PET-MAD-S 1.6 (machine-learned potential) gives PbSb2P2I2 (R3m) a heat of formation of 0.08 eV/atom.
TPSS gives TiAlN₂ (P4̄m2, tetragonal) (remark: doubtful: it includes the strain energy of another functional's geometry) a heat of formation of -1.22 eV/atom.
PET-OMat-S (machine-learned potential) gives L12 Ni₃Ge a heat of formation of -0.28 eV/atom. Experiment gives it a formation enthalpy of -117 kJ/mol.
DFT-PBEsol predicts that Zn2SnSiO6 (R3) has a heat of formation of -1.89 eV/atom.
DFT-PBEsol predicts that BaSi₆N₈ (Imm2, orthorhombic) has a heat of formation of -1.28 eV/atom.
MACE-MPA-0 (machine-learned potential) predicts that WSiC₂ (P6₃mc, hexagonal) has a heat of formation of 0.16 eV/atom.
MACE-MPA-0 (machine-learned potential) gives AgInOSe (I2₁2₁2₁, orthorhombic) a heat of formation of -0.66 eV/atom.
MACE-MPA-0 (machine-learned potential) predicts that Mn₂CoPdGe₂ (P6̄m2, hexagonal) has a heat of formation of -0.21 eV/atom.
DFT-PBEsol predicts that InGaP2 (P3m1) has a heat of formation of -0.27 eV/atom.
MACE-MPA-0 (machine-learned potential) predicts that Ta₆WGe₇ (C2/m, monoclinic) has a heat of formation of 0.02 eV/atom.
DFT-PBE predicts that AgCl (P63/mmc) has a heat of formation of -0.51 eV/atom. In the lab, AgCl (chlorargyrite, Fm-3m) shows a formation enthalpy of -127.1 kJ/mol (298.15 K).
DFT (LDA) predicts that PbCdSe₂ (P3m1, trigonal) (remark: doubtful: it includes the strain energy of another functional's geometry) has a heat of formation of -0.40 eV/atom.